## amorphous InGaZnO4 of low density (5.53 g/cm³), O atom (bonded to 3 In; 3.35 Å from the defect) at interstitial H (charge -1; as H on metal; nearest metals Zn at 1.6 Å, In at 2.0 Å, Zn at 3.2 Å, Zn at 3.3 Å and In at 3.7 Å)
r²SCAN results
remark: not checked against measurements; a learned potential made the glass; usually not the lowest form at this charge; without the cell's charged background, about 0.2 eV higher per unit of positive charge; with the core hole its sign may differ
initial-state ΔBE(O 1s) vs. the O mean in the defect-free film: -0.72 eV
O 1s binding energy shift without final-state effects, relative to the same atom in the absence of the defect: -0.14 eV